compound; system; method; remark; core-level O 1s binding energy (from the vacuum level of the adsorbate-free surface, calibrated to one measured line) [eV]; core-level O 1s binding-energy shift (relative to the substrate's own line) [eV]
hydroxylated α-cristobalite SiO2(101) (single silanols, 4.9 OH/nm²); "O atom (in a molecule with no bond to the surface; bonded to C; accepting 2 H bonds from O) of intact adsorbed acetone, areal coverage of 0.61 per square nanometer"; PBEsol ΔSCF on r²SCAN+rVV10 geometries; its lab check passed, but had no case like this; 538.46; 0.52